Computed values

| Crystal | Symmetry | System | Theory | Result |
|---|---|---|---|---|
| scandium copper silver oxide Sc2CuAgO4 | P-6m2 | - | MACE-MPA-0 (machine-learned potential) | lowest zone-center optical phonon frequency (negative if imaginary) 36.85 1/cm |
| barium calcium oxide BaCa3O4 | Pm-3m | - | rSCAN | E_form -2.88 eV atom⁻¹ |
| C40 TaSi2 | P6_422 | - | PBEsol | N(E) within ~0.2 eV of EF 0.367 states/eV per atom |
| Rh5PtNi4 | P3m1 | -2.4% uniaxial strain along [0001] | PBEsol | lattice constant a 2.664 angstrom; lattice parameter c 20.44 angstrom; mass per unit volume 12.48 g/cm^3; nearest-neighbor distance averaged over all atoms 2.495 angstrom; minimum first-shell distance around Pt 2.664 angstrom; longest Pt bond length in the first coordination shell 2.740 angstrom |